First-principles data

With DFT (r2SCAN), we obtain for tetragonal RhMnScSi2 in #119 a plasma frequency of 2.49 eV, a rms Fermi velocity of 3.31 ×10⁵ m/s, a resistivity times mean free path of 28.0 ×10⁻¹⁶ Ω m², a lowest plasma frequency of 2.38 eV, a highest plasma frequency of 2.69 eV and a resistivity times mean free path along best axis of 23.0 ×10⁻¹⁶ Ω m².
With DFT (r2SCAN), we obtain for orthorhombic InPt5Sc6 in #65 a shear modulus of 35.5 GPa, a Young's modulus of 97.6 GPa, a Poisson ratio of 0.37, a density of 10.2 g/cm³, a hydrostatic bulk modulus of 130 GPa and a universal anisotropy index of 0.54.
Calculations on tetragonal CoFe2Hf3 in #123 with DFT (r2SCAN) yield a calculated band gap of 0.00 eV.
Calculations on tetragonal Zn2CaSi2 in #129 with DFT (r2SCAN) yield a resistivity times mean free path along worst axis of 105 ×10⁻¹⁶ Ω m².
Calculations on orthorhombic ZnIrZr in #63 with DFT (r2SCAN) yield a states at Fermi level with spin-orbit coupling of 0.37 per eV per atom and a cohesive energy with spin-orbit coupling of 5.29 eV/atom.
Calculations on Pr2Co3Ge5 in Ibam with DFT (r2SCAN) yield a mean Bader basin volume (Pr) of 19.2 Å³, a mean Bader basin volume (Co) of 14.2 Å³ and a mean Bader basin volume (Ge) of 18.1 Å³.
With r2SCAN+rVV10, we obtain for monoclinic C6H8O6 in #4 an electrons per atom (filled shells, C 2p) of 2.3, a band centre from the valence band top (filled shells, C 2p) of -5.32 eV, an electrons per atom (filled shells, H 1s) of 0.6, a band centre from the valence band top (filled shells, H 1s) of -5.40 eV, an electrons per atom (filled shells, O 2p) of 4.6 and a band centre from the valence band top (filled shells, O 2p) of -3.55 eV.
With DFT (r2SCAN), we obtain for orthorhombic ZnFe6P4 in #38 an elastic constant (C44) of 96.3 GPa, an elastic constant (C55) of 75.6 GPa and an elastic constant (C66) of 69.2 GPa.
With DFT (r2SCAN), we obtain for monoclinic CuNi3 in #12 a calculated band gap of 0.00 eV.
In experiments on ZrSiO4 (I41/amd), the refractive index is 1.93 (zircon, at 589 nm, single value listed), the electronic permittivity is 3.84 (zircon, at optical frequencies, approximate) and the size of the birefringence is 0.055 (zircon, at 589 nm). With r2SCAN shifted to the HSE06 gap, we obtain for zircon (ZrSiO4) a refractive index at long wavelengths of 1.89, an electronic permittivity of 3.57, a refractive index at 589 nm of 1.91, a birefringence at long wavelengths of 0.058, a birefringence at 589 nm of 0.059 and a Abbe number of 51.
Calculations on rhombohedral Pu3CdRb4S8 in #166 with r2SCAN+rVV10 yield a magnetisation of 0.37 T and a spin polarisation at Fermi level of 100 %.
Calculations on hexagonal RuZrY in #189 with DFT (r2SCAN) yield a mean Bader basin volume (Y) of 16.4 Å³, a mean Bader basin volume (Zr) of 17.8 Å³ and a mean Bader basin volume (Ru) of 31.6 Å³.
With DFT (r2SCAN), we obtain for YAl2 in Fd-3m an absorption of a small sphere in water (400 to 700 nm) of 13 μm²/μm³ and an absorption of a small sphere in water (700 to 1350 nm) of 4.0 μm²/μm³.
With DFT (r2SCAN), we obtain for rhombohedral Ti3PdSe6 in #148 a wavelength (dip in reflectance) of 540 nm and a reflectance (dip in reflectance) of 34 %.
With r2SCAN+U, we obtain for GaMoO3 in C2/c a shear modulus of 42.4 GPa, a Young's modulus of 116 GPa, a Poisson ratio of 0.37, a density of 5.46 g/cm³, a hydrostatic bulk modulus of 148 GPa and a universal anisotropy index of 1.5.
With r2SCAN+rVV10 shifted to the HSE06 gap, we obtain for r-BS in #166 an onset of direct absorption at 1 per μm of 4.28 eV, a calculated onset above band gap of 1.33 eV, an onset of direct absorption at 10 per μm of 4.69 eV, a direct absorption at 589 nm of 0.00 per μm and an efficiency of an ideal solar cell 0.5 μm thick by direct absorption of 0.0 %.